First-principles data

Q: What does DFT-PBEsol give for Hf4 N2 Si1 (Cmcm)?
A: The density of states within about 0.4 eV of the Fermi level is 0.373 states/eV per atom.

Task: estimate the DFT-PBEsol result for NbSn₂ intermetallic (I4/mcm).
Answer: density of states within about 0.4 eV of the Fermi level 0.608 states/eV per atom, shear modulus (Hill average) 55.65 GPa, Young's modulus (Hill average) 142.3 GPa, elastic constant C11 175.9 GPa, elastic constant C12 65.55 GPa and elastic constant C13 76.07 GPa

Task: estimate the optB86b-vdW result for a Ge_{Si} center in cobalt aluminum silicide CoAl₆Si₂ (P6̄2m) (with 8.33% germanium).
Answer: density of states within about 0.4 eV of the Fermi level 0.262 states/eV per atom

Q: What does DFT-PBEsol give for Ag substituting for Cu in LaCu3O4 (Pm-3n) (1 in 12)?
A: The density of states within about 0.4 eV of the Fermi level is 0.381 states/eV per atom.

Q: What does rMS-RPBEl give for a neutral B vacancy in LaZrNi8B2 (P6/mmm) (36-atom cell)?
A: The density of states within about 0.4 eV of the Fermi level is 0.628 states/eV per atom.

Q: What does rSCAN give for Ta₃W₄Cr intermetallic (P4/mmm)?
A: The density of states within about 0.4 eV of the Fermi level is 0.552 states/eV per atom.

Q: What does SCAN+rVV10 give for La₁₁ZrZn₁₂Sn₁₂ intermetallic (P3̄1m)?
A: The density of states within about 0.4 eV of the Fermi level is 0.320 states/eV per atom.

Task: estimate the DFT-PBEsol result for a v_{Sc}⁰ center in Sc₂Zn₂Sn intermetallic (P4/mbm) (30-atom supercell).
Answer: density of states within about 0.4 eV of the Fermi level 0.627 states/eV per atom

Q: What does WC give for an As_{Se} center (next to 3 Cr and 1 Ni) in indium chromium nickel selenide InCr₄NiSe₈ (I4̄m2) (1 of 16 replaced) (remark: doubtful)?
A: The density of states within about 0.4 eV of the Fermi level is 0.391 states/eV per atom, the spin polarisation near the Fermi level is 61.83 %, the net spin moment of the cell is 21 μB and the largest spin moment on one atom is 2.921 μB.

Task: estimate the DFT-PBEsol result for Pt substituting for Ta in TaCr2 (Fd-3m) (1 in 8).
Answer: density of states within about 0.4 eV of the Fermi level 1.009 states/eV per atom

Q: What does DFT-PBEsol give for an Au_{W} center in tungsten diphosphide (Cmc2₁) (with 12.5% gold) (remark: doubtful: the average over energy may be far from the value at the Fermi level itself, and can even change the other way)?
A: The density of states within about 0.4 eV of the Fermi level is 0.277 states/eV per atom.

Q: What does DFT-HSE06 give for a Sb_{Si} center (next to 6 Ni, 1 Ru and 6 Si) in ruthenium nickel silicide RuNi₃Si₄ (R3) (1 of 16 replaced)?
A: The density of states within about 0.4 eV of the Fermi level is 0.214 states/eV per atom.

Task: estimate the DFT-PBEsol result for Al substituting for Ni in Ni3C (R-3c) (16.7% Al).
Answer: density of states within about 0.4 eV of the Fermi level 0.388 states/eV per atom

Task: estimate the DFT-r2SCAN result for a neutral Ba vacancy in Ba2Ag3In4Ga (P-4m2) (30-atom cell).
Answer: density of states within about 0.4 eV of the Fermi level 0.512 states/eV per atom

Q: What does DFT-PBEsol give for Y₃Cu₉Al₂ intermetallic (C2/m)?
A: The density of states within about 0.4 eV of the Fermi level is 0.521 states/eV per atom.

Task: estimate the DFT-PBEsol result for a Nd_{Ce} center (21-fold site) in cerium nickel boride CeNiB₄ (I4/mmm) (1 of 4 replaced).
Answer: density of states within about 0.4 eV of the Fermi level 0.962 states/eV per atom, spin polarisation near the Fermi level 23.77 %, net spin moment of the cell 3.411 μB and largest spin moment on one atom 2.985 μB